Calculated properties

formula  symmetry  system  method  electron affinity [eV]
(001)-oriented monoclinic Hf(SeO3)2 surface  #14  top layer Se (out of SeO), then O, O (out of SeO) and O, from the bulk band edges  HSE06  1.79
(001)-oriented Ruddlesden-Popper Ba4Zr3S10 surface  #139  top layer S, then Ba, from the bulk band edges  HSE06  3.58
(10-11)-oriented trigonal SrMgCoF6 surface  #163  top layer F (out of SrF2), then Co and F, from the bulk band edges  r2SCAN+U  2.60
SrVO2(PO4)  P21/c  (001) surface, ending in O over Sr, from the bulk band edges  HSE06  4.37
(110)-oriented antifluorite Be2C surface  -  top layer Be2C, then Be2C, from the bulk band edges  HSE06  3.07
(210)-oriented cubic Ba6ZrS8 surface  #225  top layer S, then Ba2ZrS2, from the bulk band edges  HSE06  2.33
(110)-oriented triclinic MnNbF6 surface  #2  top layer F, then 2 F, from the bulk band edges  r2SCAN+U  4.32
(101)-oriented orthorhombic Ba2SiS4 surface  #62  top layer 2 S, then Ba and S, from the bulk band edges  r2SCAN+rVV10  1.68